Computed values

Calculations on Ru2Sr3Se7 (I4/mmm, No. 139) with HSE06 (remark: doubtful: it includes the strain energy of another functional's geometry) yield an enthalpy of formation of -0.97 eV/atom.
With PBEsol, we obtain for Pt2MnZr (Pmmm, No. 47) (remark: not the ground state) a ρ of 14.44 g/cm³, an avg. NN distance r_NN of 2.786 Å, a cell parameter a of 3.912 Å, a unit-cell parameter b of 3.967 Å, a lattice constant c of 3.975 Å and a mean distance between the platinum site and the 12 closest atoms of 2.794 Å.